{"formula": "TiCuIn", "sg": "P6_3/mmc, #194", "xc": "HSEsol", "lowest zone-centre optic mode frequency (negative when imaginary) [cm-1]": 77.14}
{"formula": "BaSr7Sn16", "sg": "Pm, #6", "xc": "HSE06", "atomic volume [Å³ per atom]": 33.9}
{"formula": "SnPtS3Se", "sg": "Cm, #8", "xc": "r2SCAN+rVV10", "mh* (harmonic average over directions) [m₀]": 0.452}
{"formula": "B3AlN3As", "sg": "Cm", "xc": "HISS", "remark": "doubtful", "computed min. direct gap [eV]": 0.856}
{"formula": "WMoSi2C4", "sg": "P3m1, #156", "case": "+1% uniaxial strain along [0001]", "xc": "HSE06", "atomic volume [Å³ per atom]": 11.4}
{"formula": "Mg2LaPtGa", "sg": "I4mm, #107", "xc": "AM05", "DOS near EF (about ±0.2 eV) [states/eV per atom]": 0.593}
{"formula": "Al2WMo", "sg": "P4mm, #99", "xc": "HSEsol", "atomic volume [Å³ per atom]": 15.0}
{"formula": "Ti2MoZr6N3", "sg": "C2/m", "xc": "PET-OMat-S (machine-learned potential)", "atomic volume [Å³ per atom]": 16.9}
{"formula": "CsCoS2", "sg": "Immm, #71", "xc": "PBEsol", "remark": "without LO-TO splitting", "highest optical phonon frequency at Γ [cm-1]": 422}
{"formula": "Sc4Se3O4", "sg": "Amm2, #38", "xc": "HSE06", "ΔHf [eV per atom]": -2.82}
{"formula": "Cs2Cd2SSe2", "sg": "C2/m, #12", "xc": "SevenNet-0+D3(BJ) (machine-learned potential)", "remark": "without LO-TO splitting", "highest optical phonon frequency at Γ [cm-1]": 287}
{"formula": "MgZnSeS", "sg": "P1, #1", "case": "-1.2% biaxial strain in the (001) plane", "xc": "B3LYP", "computed min. direct gap [eV]": 3.268}
{"formula": "CsSrH2F", "sg": "P4/mmm, #123", "case": "+3% biaxial strain in the (001) plane", "xc": "HSE06", "computed min. direct gap [eV]": 3.842}
{"formula": "Sc3HfSn2C2", "sg": "P3m1, #156", "xc": "HSE06", "remark": "doubtful: it includes the strain energy of another functional's geometry", "ΔHf [eV per atom]": -0.84}
{"formula": "TlNbOBr4", "sg": "C2, #5", "case": "+1.8% shear strain between [010] and [100]", "xc": "r2SCAN+rVV10", "energy difference ΔE with respect to the unstrained lattice [meV per atom]": 0.327, "τ [GPa]": 0.215}
{"formula": "CoRuAg", "sg": "I4mm, #107", "xc": "r2SCAN", "lowest zone-centre optic mode frequency (negative when imaginary) [cm-1]": 109.9}
{"formula": "ZnCdGeSiAs4", "sg": "I-4, #82", "xc": "LDA", "atomic volume [Å³ per atom]": 22.6}
{"formula": "In2Ga2AsSb3", "sg": "Pm, #6", "xc": "PBEsol", "bulk modulus B [GPa]": 49}
{"formula": "Ca3AgGa2", "sg": "P4/mmm, #123", "xc": "r2SCAN", "ΔHf [eV per atom]": -0.42}
{"formula": "Cl", "sg": "Cmce, #64", "case": "at 2 GPa", "xc": "BLYP+D3", "lowest zone-centre optic mode frequency (negative when imaginary) [cm-1]": 14.53}
{"formula": "Zr2CSi", "sg": "P6_3/mmc, #194", "xc": "r2SCAN", "ρ [g cm⁻³]": 5.698, "mean nearest-neighbour distance [Å]": 2.445, "a-axis length [Å]": 3.323, "c lattice constant [Å]": 13.56, "average Zr-site bond length (3 nearest neighbors) [Å]": 2.312}
{"formula": "21R-SiC", "sg": "R3m, #160", "xc": "DSH", "computed min. direct gap [eV]": 4.230, "lab value": "SiC (3C, F-43m): smallest direct gap = 6.0 eV (298 K)"}
{"formula": "Heusler MnRh2Ge", "sg": "Fm-3m", "xc": "r2SCAN", "atomic volume [Å³ per atom]": 13.7}
{"formula": "Ga4GeO4", "sg": "I-4, #82", "xc": "SevenNet-l3i5 (machine-learned potential)", "atomic volume [Å³ per atom]": 16.7}